Mg2SnGeO6 (space group Cm) was studied in rigid-ion Morse (force field), where its Debye characteristic temperature from elastic data equals 505.4 K.
Within r²SCAN, Nb6Si2CN3 (space group Amm2) is found to have an average distance from Si to its 6 nearest neighbors of 2.508 Å.